When interstitial O at the Σ3 (112)[1-10] symmetric tilt grain boundary in L12 Al3Sc (areal solute density 0.61 atoms/nm²) is calculated with DFT (r2SCAN) (remark: not checked against measurements), the segregation energy from the same sort of site in bulk Al3Sc (negative if bound) (most stable site) is -1.22 eV.